[r2SCAN] CSi₆Sn₃ (Imm2), +1% biaxial strain in the (001) plane, other dimensions held: E(ε) − E(0) = 2.433 meV/atom, average in-plane stress (tensile positive) = 1.795 GPa
[PBEsol] K₂NaO₉Ta₃ (P3̄m1), -2.4% biaxial strain in the (0001) plane, other dimensions held: E(ε) − E(0) = 23.79 meV/atom, average in-plane stress (tensile positive) = -12.69 GPa
[MACE-MPA-0 (machine-learned potential)] ordered Sn₀.₂Ge₀.₈Se (C2/m), -0.5% uniaxial strain along [100]: E(ε) − E(0) = 0.082 meV/atom, axial stress under uniaxial loading (tensile positive) = -0.217 GPa
[rVV10] C₁₄H₁₀N₄O₄ (P1̄), -0.8% uniaxial strain along [100]: E(ε) − E(0) = 0.003 meV/atom, axial stress under uniaxial loading (tensile positive) = -0.069 GPa